strontium hafnate in Cmcm
functional: hybrid DFT (HSE06)
calculated band gap: 4.65 eV
experiment: SrHfO3 (cubic perovskite, Pm-3m): band gap 6.1 eV

BInNP in Pmc2$_{1}$
functional: r²SCAN+rVV10
calculated band gap: 0.00 eV

SnP in C2/m
functional: hybrid DFT (HSE06)
calculated band gap: 0.80 eV

ZnIn2Se4 in P-42m, +2% biaxial strain in the (001) plane
functional: GW (G0W0@r²SCAN)
calculated band gap: 1.92 eV
experiment: unstrained ZnIn2Se4 (phase not stated): band gap 1.82 eV (one of three discrepant reported values)